DFT results

α-quartz germanium dioxide, Si-Y pair (SiGe–YGe), charge 0, spin 1/2, about C1 symmetry, nucleus: Ge with 4 O at 1.73 to 1.74 Å, 4.42 Å from the atom with the most spin
functional: HSE06
remark: a lower, rearranged state exists; the isotropic part lacks core polarization
isotropic ⁷³Ge hyperfine coupling a: 0.75 MHz
axial ⁷³Ge hyperfine coupling b (A∥ = a + 2b): -0.02 MHz

diamond-cubic Ge (space group Fd-3m), Co on Ge's site, at the measured lattice, charge -2, spin 3/2, about Td symmetry, nucleus: Ge with 4 Ge at 2.45 to 2.46 Å, 8.01 Å from the atom with the most spin, mean of 12 alike
functional: r2SCAN on HSE06 geometries
remark: the isotropic part lacks core polarization
isotropic ⁷³Ge hyperfine coupling a: -1.85 MHz
axial ⁷³Ge hyperfine coupling b (A∥ = a + 2b): -0.11 MHz

zincblende SiGe, S substitutional on Si (SSi), an ordered alloy, charge +1, spin 1/2, about Td symmetry, nucleus: Ge with 3 Si at 2.39 Å and 1 S at 2.51 Å, with the most spin, mean of 4 alike
functional: HSE06
remark: the isotropic part lacks core polarization
isotropic ⁷³Ge hyperfine coupling a: -17.4 MHz
axial ⁷³Ge hyperfine coupling b (A∥ = a + 2b): -5.90 MHz